crystal & space group & system & theory & remark & result \\
\hline
cubic RuAl (ruthenium aluminide) & Pm-3m & substitutional Zr on the Ru site (Zr_Ru) & r2SCAN meta-GGA & - & Bader charge on Zr 1.31 e; local magnetic moment on Zr 0 μB; relaxation volume ΔV_rel 10.8 Å^3; minimum Zr-Al distance 2.80 angstrom; minimum Zr-Ru distance 2.86 angstrom \\
orthorhombic ZrSi2 (zirconium disilicide) & Cmcm & dissolved Al, chemical potentials bounded by the elemental phases or spontaneous vacancy formation, competing compounds not considered & optB86b-vdW on r2SCAN geometries & not checked against measurements & equilibrium activation energy for diffusion by the interstitial mechanism, relative to its most stable site (Zr-rich limit) 5.05 eV; equilibrium activation energy for diffusion by the interstitial mechanism, relative to its most stable site (Si-rich limit) 4.05 eV \\
non-crystalline In-Zn oxide of metal composition In:Zn = 1:1 & - & O atom (bonded to 1 In and 3 Zn; 2.94 Å from the defect) at interstitial H (charge -1; as H on metal; nearest metals Zn at 1.7 Å, In at 1.9 Å, Zn at 2.9 Å, Zn at 3.3 Å and Zn at 3.4 Å) & LAK on r2SCAN geometries & such values missed their lab check; a learned potential made the glass; usually not the lowest form at this charge; includes a lasting rearrangement of the glass & ¹⁷O quadrupole coupling constant (C_Q) -2.14 MHz \\
interstitial O near the interface of amorphous HfO2 on monolayer MoS2 & - & 0.4 Å into the monolayer MoS2 from interface 1, bonded to 3 Hf at charge +1, bonded to 3 Hf at charge -2 & HSE06+D3(BJ) & one site in one model; includes a wider rearrangement of the stack; the defect moves or rebonds away from this site; not converged with the cell's size; its depth differs with its charge; this method missed its lab check; includes rebonding & mass-weighted atomic displacement on charge capture or emission, ΔQ (0/-2) 16.7 amu^½ Å \\
OH/NH-terminated β-Si3N4(0001) (6.0 OH nm⁻², 6.0 NH nm⁻²) & - & band of the bend of OH bonded to Si (2 modes per cell) at the reacting site before the step O-H* + SiMe3(NMe2) → O-SiMe3* + HNMe2, A_cell = 1.5 nm² & rev-vdW-DF2 & such values missed their lab check in r2SCAN+rVV10 & intensity-weighted band centre (harmonic) 983 cm-1 \\
the Si adatom on Pd-terminated Fe2P-type Pd2Si(11-20) & - & ideal cut, lowest-energy termination & r2SCAN + transition-state theory with r2SCAN vibrations & this method missed its lab check on pure metals' adatoms; the vibrations may not be converged with the k-points; a lower path may exist; no saddle was resolved above the path's highest minimum; the saddle point is unconfirmed; this ideal face wouldn't be stable in equilibrium; the crystal distorts easily, so it may depend on the cell; may be far off, as the crystal is nearly unstable; an unusually large prefactor, for which the harmonic approximation is untested & log10 of the single-defect diffusivity in the [001] direction in cm² s⁻¹ at 300 °C -7.4; log10 [δ_sD_s (cm³/s)] along [001], 100 °C, stoichiometric compound -29.3; log10 [δ_sD_s (cm³/s)] along [001], 300 °C, stoichiometric compound -23.6; log10 [δ_sD_s (cm³/s)] along [001], 400 °C, stoichiometric compound -22.1 \\
BN & F-43m & Mg on B's site, charge +1, spin 1, about C3v symmetry, nucleus: N with 4 B at 1.55 to 1.57 Å, 2.37 Å from the atom with the most spin, mean of 6 alike & HSE06 hybrid DFT & probably depends on the cell's size & ¹⁴N Fermi contact hyperfine constant 1.82 MHz; axial part b of the ¹⁴N hyperfine interaction (A∥ = a_iso + 2b) 1.81 MHz; ¹⁴N nuclear quadrupole coupling constant 0.39 MHz; nuclear quadrupole coupling asymmetry η 0.06; atomic spin population (Voronoi partitioning) 0.058 electrons; PAW-sphere s spin population of the atom 0.002 electrons \\
CdTe (cadmium telluride) & - & In-vacancy pair (In_Cd–V_Cd), charge -1, atom: Te with 3 Cd at 2.78 to 2.79 Å, 2.6 Å from the defect & r2SCAN meta-GGA & - & ground-state Bader charge of Te -0.53 e; Δq_Bader(Te) relative to the pristine bulk 0.07 e \\
bare (110)-oriented niobium surface & - & ordered monolayer of the phosphonic acid C12H27O3P (R-PO(OH)2 → RPO3H* + ½ H2, R = dodecyl), 4.34 molecules/nm², 1 per cell & rev-vdW-DF2 & this kind of calculation missed its lab check & monolayer thickness (top atom of the uncoated surface to top atom of the molecules, excluding H) 15.3 angstrom \\
non-crystalline Ga-Zn oxide of metal composition Ga:Zn = 1:5 & - & O atom (of a hydroxyl; neighbours Zn at 1.95 Å (which has 4 O), Zn at 2.00 Å (4 O); H at 0.983 Å; 0.98 Å from the defect) at interstitial H (charge +1; as a hydroxyl; nearest metals Zn at 2.4 Å, Zn at 2.6 Å, Zn at 3.1 Å, Ga at 3.1 Å and Zn at 3.1 Å), 1 eV smearing, energy calibration from the experimental ZnO peak position & r2SCAN with half a core hole & not checked against measurements; a learned potential made the glass & O K-edge absorption cross section at the 1st of 2 peaks 0.93 Mb; O K-edge XAS peak cross-section (peak 2 of 2) 1.37 Mb \\
aqueous reaction with reactants HOCl and GeH(SiH3)3 and products HCl and Ge(OH)(SiH3)3 & - & purely implicit solvation in pure water, undissociated molecules at 1 M & ωB97M-V/SMD//B3LYP-D4 & checked against only a few measurements & free-energy change ΔG from reactants to products at 25 °C -255.5 kJ/mol; electronic reaction energy -261.8 kJ/mol \\
the gas-phase oxidative addition Rh(C2H4)Cp + PH3 → RhH(C2H4)(PH2)Cp & - & - & ωB97M-V//ωB97X-D3(BJ) & this method missed its lab check on transition metals' reaction enthalpies & molar reaction enthalpy ΔrH at T = 298 K -122.6 kJ/mol; ΔG_rxn (100 °C, 1 bar) -65.0 kJ/mol; ΔG_rxn (200 °C, 1 bar) -49.5 kJ/mol; ΔG_rxn (300 °C, 1 bar) -34.1 kJ/mol; ΔG_rxn (400 °C, 1 bar) -18.9 kJ/mol \\
In/Nb-substituted CaTiO3 in the perovskite structure (1 Ti-site In and 1 Ti-site Nb per 8 f.u.) & - & minimum-energy configuration among those sampled, fully optimized, P1 symmetry, a ≤ b ≤ c in pseudocubic notation & DFT (PBEsol) & the same calculation in r2SCAN+rVV10 missed its lab check; the cell is polar, so this may be a frozen ferroelectric's response & polar soft-mode frequency ωSM along a 68 cm-1; soft phonon frequency for polarization along b 76 cm-1; frequency of the soft mode polarized along c 68 cm-1; ratio of the soft-mode dielectric strength to the ionic permittivity along a 0.37; proportion of the ionic dielectric response along b arising from the soft phonon 0.38; proportion of the ionic dielectric response along c arising from the soft phonon 0.18 \\
α-cristobalite SiO2(101) with a single-silanol density of 4.9 nm⁻² & - & band of the bend of OH bonded to Si (mixed with the Si-O stretch of OH bonded to Si; motion of the slab's own bonds; the higher in wavenumber of 2 such; 4 modes per cell) at the reacting site before the step O-SiMe3* + Al2Me6 → O-Al2Me5* + SiMe4 (earlier: SiMe3(NMe2) binds at O-H and loses NMe2 as HNMe2), A_cell = 1.6 nm² & rev-vdW-DF2 & not checked against measurements & absolute IR intensity A per cell (E-field perpendicular to the surface) 33 km/mol \\
amorphous phase of In-Ga-Zn-O with 1:4:1 cation stoichiometry & - & O atom (bonded to 1 Ga and 2 Zn; 3.01 Å from the defect) at an O vacancy holding one H (charge -1; as H on metal; the missing O was bonded to 1 In and 2 Ga; nearest metals In at 1.7 Å, Ga at 1.9 Å, Ga at 1.9 Å, Ga at 3.2 Å and Ga at 3.6 Å) & r2SCAN meta-GGA & such values missed their lab check; a learned potential made the glass; metals trap two of the electrons, and in HSE06 such forms are almost never as stable as charge +1 & ¹⁷O quadrupole coupling constant (C_Q) 5.42 MHz; asymmetry parameter of the nuclear quadrupole interaction 0.76 \\
non-crystalline In-Ga oxide of metal composition In:Ga = 1:2 & - & Ga atom (bonded to 5 O and 1 H; to 5 O without the defect; 2.11 Å from the defect) at an O vacancy with one H 4.3 Å away (charge +1; as H on metal; the missing O was bonded to 1 In and 2 Ga; the metals nearest to the vacant site are Ga at 1.9 Å, In at 2.0 Å, Ga at 2.3 Å, In at 2.9 Å and Ga at 3.5 Å) & r2SCAN meta-GGA & not checked against measurements; a learned potential made the glass; without the cell's charged background, about 0.2 eV higher per unit of positive charge; with the core hole its sign may differ & initial-state Ga 1s core-level binding energy shift relative to the Ga average in the defect-free film 0.29 eV; initial-state ΔBE(Ga 1s) vs. the same atom without the defect 0.06 eV \\
elementary step SiH2I2* → SiH2I* + I* on the Si termination of tetragonal MoSi2(112) at 14.5 nm⁻² F precoverage & - & lateral cell area: 1.24 nm² & harmonic transition-state theory on r2SCAN+rVV10//rev-vdW-DF2 & the same calculation in rev-vdW-DF2 missed its lab check on clean surfaces' barriers; the surface itself rearranges; the layer rearranges into a higher form than its reference, and a lower one may exist; the layer has a lower arrangement that the search missed; may include a further rebuilding of the surface; only an estimate, as no saddle converged & log10 kb (s⁻¹ per site, unit coverages) at 300 °C -35.0 \\
a-In-Ga-Zn-O (In:Ga:Zn = 1:3:2) containing an H_i defect & - & simulation cell of 168 atoms, sample ID 1 & r2SCAN + transition-state theory & a learned potential made the glass; the activation energy is too high, to judge by measurements & common logarithm of the defect's diffusion coefficient in cm² s⁻¹, charge state +1, 100 °C -18.7; common logarithm of the defect's diffusion coefficient in cm² s⁻¹, charge state +1, 200 °C -15.1; common logarithm of the defect's diffusion coefficient in cm² s⁻¹, charge state +1, 300 °C -12.7 \\
α-aluminum oxide & R-3c & Zn-H pair (Zn_Al–H_i), charge +2, spin 1, about C1 symmetry, nucleus: O with 4 Al at 1.88 to 2.03 Å, 4.46 Å from the atom with the most spin & DD-PBE0 on HSE06 geometries & - & isotropic ¹⁷O hyperfine constant A_iso -13.2 MHz; anisotropic part b of the ¹⁷O hyperfine interaction (A∥ = a_iso + 2b) -12.6 MHz; electric quadrupole interaction constant eQV_zz/h of O-17 -1.02 MHz; atomic spin population (Voronoi partitioning) 0.143 electrons \\
cubic Mo (molybdenum) & Im-3m & randomly placed Nb atoms on Mo sites, 25.0 defects per 100 lattice sites & DFT (PBEsol) & - & minimum Nb–Nb nearest-neighbor distance 2.72 angstrom; smallest separation between any niobium atom and its nearest molybdenum neighbour 2.67 angstrom; minimum Mo–Mo nearest-neighbor distance 2.65 angstrom \\
CuAu-type InGaAs2 & - & Be-S pair (Be_Ga–S_As), In and Ga in alternate (001) planes (the real alloy is mostly random), charge 0, Cs symmetry, local vibrational mode: the highest of 3 & r2SCAN meta-GGA & - & mode frequency (harmonic) 437 cm-1; harmonic mode frequency ω (64-site supercell, Brillouin zone sampled at one point) 424 cm-1 \\
Zr-doped Al(111) (one substitutional dopant, site 4.7 Å below the surface) & - & - & BEEF-vdW on rescaled rev-vdW-DF2 geometries & the same calculation in rev-vdW-DF2 missed its lab check on pure metals & ΔE_sub (Zr from Zr(s), Al to Al(s)) -1.32 eV \\
ferroelectric lithium tantalate & R3c & substitutional Rh on the Li site (Rh_Li) & r2SCAN meta-GGA & - & nearest-neighbour distance dNN of Rh (neighbour: O), charge +2 2.04 angstrom; magnitude of the Rh displacement from its lattice site for defect charge +2 0.30 angstrom; nearest-neighbour distance dNN of Rh (neighbour: O), charge 0 2.24 angstrom; magnitude of the Rh displacement from its lattice site for defect charge 0 0.24 angstrom; nearest-neighbour distance dNN of Rh (neighbour: O), charge -2 2.04 angstrom; magnitude of the Rh displacement from its lattice site for defect charge -2 0.97 angstrom \\
the gas-phase dissociation TaCl5(AsH3) → TaCl4(AsH3) + Cl & - & - & CCSD(T)//ωB97X-D3(BJ) & not checked against measurements & bond dissociation energy at 0 K 3.65 eV \\